First-principles data

## rhombohedral HfSSe [R3m]
PBE0@PBE results
calculated lowest direct bandgap: 2.503 eV

## Mo2SSe3, sheet, +0.75% biaxial strain in its plane
DFT-r2SCAN results
m<sub>e</sub>*: 0.47 m0

## tetragonal Na<sub>3</sub>PO<sub>4</sub> [I-42m], at the lattice parameters of Na<sub>3</sub>VO<sub>4</sub>
RPBE+U results
remark: doubtful
hole effective mass m<sub>h</sub>* harmonically averaged over directions: 6.280 m0

## tetragonal W<sub>5</sub>Ge<sub>3</sub> [I4/mcm]
DFT-PBEsol results
average volume per atom: 15.0 Å³ per atom

## orthorhombic ordered LiCaSb<sub>0.5</sub>As<sub>0.5</sub> [Pmm2]
MACE-MPA-0 (machine-learned potential) results
average volume per atom: 23.7 Å³ per atom

## cubic Li<sub>2</sub>Se [Fm-3m]
PW91 results
modulus of rigidity (Hill average): 23.94 GPa
Young's modulus E in the Hill approximation: 56.12 GPa
elastic constant C<sub>11</sub>: 60.29 GPa
elastic constant C<sub>12</sub>: 12.63 GPa
elastic constant C<sub>44</sub>: 24.01 GPa

## monoclinic ordered Cd<sub>0.6</sub>Hg<sub>0.2</sub>Mg<sub>0.1</sub>Zn<sub>0.1</sub>Te [Pm], under biaxial strain of +2% in the (001) plane
DFT-PBE results
E(ε) − E(0): 5.294 meV atom⁻¹
average in-plane stress (tensile positive): 1.235 GPa

## monoclinic HfVMo<sub>2</sub> [P2/m]
SevenNet-l3i5 (machine-learned potential) results
enthalpy of formation: 0.04 eV atom⁻¹

## monoclinic PbSi<sub>3</sub> [C2/m], at the lattice parameters of SnSi<sub>3</sub>
DFT-PBEsol results
remark: doubtful
density of states within about 0.2 eV of the Fermi energy: 0.071 states/eV per atom

## Ga3Al4As7 [R3m], R3m order with 29% unlike pairs
DFT-PBE results
cell parameter a: 4.059 angstrom
c-axis length: 69.54 angstrom
mass density: 4.225 g/cm³
average distance from each atom to its closest neighbor: 2.483 angstrom

## hexagonal LaPrCl<sub>6</sub> [P-6], under biaxial strain of +2.4% in the (0001) plane, other dimensions fixed
DFT-PBEsol results
magnetization M: 0.25 Bohr magnetons per atom

## tetragonal NaAgF<sub>2</sub> [P4/mmm]
DFT-PBEsol results
average volume per atom: 13.9 Å³ per atom

## orthorhombic ordered Sn<sub>0.5</sub>Si<sub>0.5</sub>O<sub>2</sub> [Cmmm], under biaxial strain of +2.4% in the (010) plane, other dimensions fixed
rigid-ion Morse (force field) results
E(ε) − E(0): 24.45 meV atom⁻¹
average in-plane stress (tensile positive): 15.22 GPa

## monoclinic Ag<sub>2</sub>CO<sub>3</sub> [C2/m]
DFT-PBE results
m<sub>e</sub>*: 0.55 m0

## hexagonal ordered InGa<sub>0.5</sub>Al<sub>0.5</sub>O<sub>3</sub> [P-6m2], under an applied pressure of 8 GPa
DFT (LDA) results
volumetric change: -3.508 %

## B2 AlNi [Pm-3m], under biaxial strain of +4.5% in the (111) plane
DFT-PBE results
cell parameter a: 2.963 angstrom
mass density: 5.481 g/cm³
average distance from each atom to its closest neighbor: 2.459 angstrom
shortest center-to-vertex distance in the Ni coordination polyhedron: 2.459 angstrom
maximum first-shell bond length around nickel: 2.601 angstrom
out-of-plane strain normal to (111): -1.831 %
expt.: unstrained AlNi (B2, Pm-3m): a = 2.88 Å (kappa-iii precipitate in cast nickel-aluminium bronze), density = 5.96 g/cm³

## trigonal Ti<sub>2</sub>Pt<sub>3</sub>SSe<sub>9</sub> [P3m1]
PBE+D3(BJ) results
average volume per atom: 20.3 Å³ per atom

## tetragonal W<sub>5</sub>Co<sub>3</sub>Pt<sub>2</sub> [P4/mmm], strained +4.5% in shear between [001] and [100]
DFT-PBE results
density of states within about 0.2 eV of the Fermi energy: 0.685 states/eV per atom
E(ε) − E(0): 15.98 meV atom⁻¹
shear stress: 7.939 GPa

## orthorhombic PbCs2PBr [Cmmm, orthorhombic]
DFT-r2SCAN results
enthalpy of formation: -0.74 eV atom⁻¹

## orthorhombic MnFeNi<sub>2</sub> [Cmmm]
PET-OMat-S (machine-learned potential) results
average volume per atom: 11.6 Å³ per atom

## tetragonal CsPbBr<sub>2</sub>Cl [P4/mmm], under biaxial strain of -0.8% in the (100) plane
DFT-r2SCAN results
average volume per atom: 39.6 Å³ per atom

## wurtzite AlP [P63mc], -3.6% biaxial strain in the (11-20) plane
DFT-r2SCAN results
cell parameter a: 3.785 angstrom
c-axis length: 6.120 angstrom
mass density: 2.458 g/cm³
average distance from each atom to its closest neighbor: 2.323 angstrom
shortest center-to-vertex distance in the P coordination polyhedron: 2.323 angstrom
maximum first-shell bond length around phosphorus: 2.349 angstrom
expt.: unstrained AlP (cubic, F-43m): density = 2.4 g/cm³ (300 K)

## hexagonal Ti<sub>3</sub>TaNb<sub>2</sub>C<sub>6</sub> [P-6m2]
DFT-r2SCAN results
remark: doubtful: it includes the strain energy of another functional's geometry
enthalpy of formation: -0.15 eV atom⁻¹

## trigonal Co<sub>2</sub>NiSi<sub>6</sub> [P-3m1], under biaxial strain of -1.2% in the (0001) plane
GFN1-xTB (tight binding) results
E(ε) − E(0): 3.099 meV atom⁻¹
average in-plane stress (tensile positive): -3.008 GPa

## rhombohedral ordered LiTa<sub>0.5</sub>Nb<sub>0.5</sub>O<sub>3</sub> [R-3], under biaxial strain of -3% in the (11-20) plane
DFT-PBE results
calculated lowest direct bandgap: 2.883 eV

## LaYAl2O6 [R32], +2.4% uniaxial strain along [11-20]
DFT-PBEsol results
average volume per atom: 10.6 Å³ per atom

## zinc-blende ZnTe
PBE0@PBE results
calculated band gap: 2.79 eV
expt.: band gap = 2.25 eV (zinc blende)

## orthorhombic Ti<sub>4</sub>CN<sub>3</sub> [Cmmm], under biaxial strain of +0.5% in the (100) plane
PW91 results
density of states within about 0.2 eV of the Fermi energy: 0.380 states/eV per atom

## monoclinic ZrSiO<sub>4</sub> [P2<sub>1</sub>/c], at the lattice parameters of GeSiO<sub>4</sub>
PBE0+D3(BJ) results
calculated band gap: 5.68 eV
expt.: unstrained ZrSiO4 (body-centred tetragonal, I41/amd): band gap = 6.5 eV (approximate)

## Zr4Cr3Mn5 [P63/mmc]
DFT-PBE results
maximum site-projected spin moment: 1.490 μB

## monoclinic ordered W<sub>0.5</sub>Mo<sub>0.5</sub>SSe [Pm], under biaxial strain of -1% in the (001) plane
PBE+D3(BJ) results
remark: doubtful
m<sub>e</sub>*: 0.49 m0

## CuBr, 2D sheet
DFT-PBEsol results
valence band maximum below the vacuum level: 5.22 eV